Within r2SCAN+rVV10, the etch step HCl(g) → Cl (on 1 Mo) + H (on 1 N) (HCl splitting its H-Cl bond, starting over Mo and N) on pristine β-Mo$_2$N(001) (1.44 nm^2 surface supercell) (remark: not checked against measurements; r2SCAN+rVV10's magnetism here may be an artefact; the surface is metastable, as it has a lower form) is found to have an adsorption energy before reaction (negative if bound) of -0.48 eV and a reaction energy (from the separated reactants to the product) of -1.21 eV.
The etch step (*N)2Si(OH)2 + H2O(g) → (*N)Si(OH)3 + *NH (H2O breaking the Si-N back bond; once the site has reacted with 1 H2O; the site also has a dative bond to *NH2) on β-Si$_3$N$_4$(0001) surface with 6.0 NH$_2$ and 6.0 NH groups per nm² (1.50 nm^2 surface supercell) was studied in r2SCAN+rVV10 (remark: not checked against measurements), where its adsorption energy before reaction (negative if bound) equals -0.59 eV.
Within r2SCAN+rVV10, the reaction O-AlEt2* + NH3 → O-AlEt(NH2)* + C2H6 (co-reactant's ligand exchange; following O-H* + AlEt3 → O-AlEt2* + C2H6; the grafted Al is bonded to one O and one OH of the surface) on hydroxylated α-cristobalite SiO$_2$(101) with 4.9 single silanols per nm² (periodic surface cell, 1.63 nm²) (remark: not checked against measurements) is found to have an adsorption energy before reaction (negative if bound) of -1.04 eV, a reaction energy (from the separated reactants to the separated products) of -0.53 eV, a reaction energy (from the separated reactants to the separated products, at the best site found) of -1.33 eV, a reaction energy (from the separated reactants to the adsorbed products, before desorption) of -0.87 eV and a desorption energy of the gaseous product of 0.34 eV.
The reaction Ga(CH3)3(g) → Ga(CH3)2* + CH3* (dissociative adsorption) at two atoms of one trimer (bare As and bare As) on (111)B-oriented GaAs with a clean 2×2 surface (periodic surface cell, 1.66 nm²) was studied in rev-vdW-DF2//r2SCAN+rVV10 (remark: not checked against measurements), where its adsorption energy before reaction (negative if bound) equals -0.47 eV and its reaction energy (from the separated reactants to the product, at the best site found) equals -0.71 eV.
Within HSE06-D3(BJ)//r2SCAN+rVV10, the reaction Si2H6(g) → Si2H5* + H* (dissociative adsorption) at the two atoms of one dimer (bare Ge and bare Ge) on clean 2-layer Ge/Si(001)-2×1 (periodic surface cell, 2.36 nm²) (remark: not checked against measurements) is found to have an adsorption energy before reaction (negative if bound) of -0.74 eV and a reaction energy (from the separated reactants to the product) of -1.94 eV.
The reaction GeH4(g) + H* → GeH3* + H2(g) (exchange with a surface group; the molecule's Ge atom gives one of its own H atoms to the leaving group, and takes the surface's) at a surface Ge atom on H-terminated Ge(110) (periodic surface cell, 1.36 nm²) was studied in RPBE//r2SCAN+rVV10 (remark: not checked against measurements), where its adsorption energy before reaction (negative if bound) equals 0.08 eV, its reaction energy (from the separated reactants to the separated products) equals -0.08 eV, its reaction energy (from the separated reactants to the adsorbed products, before desorption) equals -0.06 eV and its desorption energy of the gaseous product equals -0.02 eV.
The ligand transfer O* + TiF4 → O-TiF3* + F*, which hands F to a top Zn atom (originally bonded to 3 O) on bare (10$\bar{1}$0) surface of wurtzite ZnO (1.34 nm^2 surface supercell) was studied in RPBE//r2SCAN+rVV10 (remark: not checked against measurements), where its adsorption energy before reaction (negative if bound) equals -0.74 eV.
The reaction SiH3CH3(g) → SiH2CH3* + H* (dissociative adsorption) at neighbouring atoms of two dimers in one row (bare Si and bare Si) on 2×1-reconstructed clean Si(001) (periodic surface cell, 2.36 nm²) was studied in HSE06-D3(BJ)//r2SCAN+rVV10 (remark: not checked against measurements), where its adsorption energy before reaction (negative if bound) equals -0.74 eV.
Within ωB97M-V//r2SCAN+rVV10, the reaction SiH2(g) + H* → SiH3* (insertion in a surface bond) at a surface C atom on H-passivated 4H-SiC(000$\bar{1}$) (periodic surface cell, 0.98 nm²) (remark: not checked against measurements; a structure isn't fully relaxed) is found to have an adsorption energy before reaction (negative if bound) of -0.35 eV and a reaction energy (from the separated reactants to the product) of -2.82 eV.
The etch step CH2F2(g) → CH2 (on 1 N) + 2 F (each on 1 Al) (CH2F2 breaking its C-F bond) on pristine AlN(10$\bar{1}$0) (supercell cross-section 0.93 nm²) was studied in rev-vdW-DF2//r2SCAN+rVV10 (remark: not checked against measurements), where its adsorption energy before reaction (negative if bound) equals -0.82 eV and its reaction energy (from the separated reactants to the product) equals -5.34 eV.
Within RPBE//r2SCAN+rVV10, the etch step HBr(g) → Br (on 2 Ni and 1 Si) + H (on 1 Si) (HBr breaking its H-Br bond) on bare NiSi(010) surface, indexed in Pnma with b as the shortest axis (1.13 nm^2 surface supercell) (remark: not checked against measurements; the surface is metastable, as it has a lower form) is found to have an adsorption energy before reaction (negative if bound) of 0.10 eV and a reaction energy (from the separated reactants to the product) of -1.23 eV.
The etch step CH3F(g) → CH3 (on 1 O) + F (on 2 In) (CH3F breaking its C-F bond) on bixbyite-structured In$_2$O$_3$ (111) surface without adsorbates (supercell cross-section 1.78 nm²) was studied in rev-vdW-DF2//r2SCAN+rVV10 (remark: not checked against measurements), where its adsorption energy before reaction (negative if bound) equals -0.56 eV and its reaction energy (from the separated reactants to the product) equals -1.93 eV.
Within r2SCAN+rVV10, the ligand transfer F* + SiCl4 → Cl* + SiFCl3, which hands Cl to a top Al atom (originally bonded to 2 O and 2 F) on fluorinated α-Al2O3(0001), with 10.2 F per nm² (1.37 nm² cell) (remark: not checked against measurements; the starting site has a lower form) is found to have an adsorption energy before reaction (negative if bound) of -0.39 eV, a reaction energy (from the separated reactants to the separated products) of -0.34 eV, a reaction energy (from the separated reactants to the adsorbed products, before desorption) of -0.87 eV and a desorption energy of the gaseous product of 0.53 eV.
The ligand transfer F* + AlCl(CH3)2 → CH3* + AlFCl(CH3), which hands CH3 to a top Ga atom (originally bonded to 3 F and 2 O; already with 1 CH3 in place of as many F) on fluorinated beta-Ga$_2$O$_3$(010), 11.6 F/nm² (1.37 nm^2 surface supercell) was studied in RPBE//r2SCAN+rVV10 (remark: not checked against measurements; the surface is metastable, as it has a lower form), where its adsorption energy before reaction (negative if bound) equals -0.24 eV and its reaction energy (from the separated reactants to the adsorbed products, before desorption) equals 0.53 eV.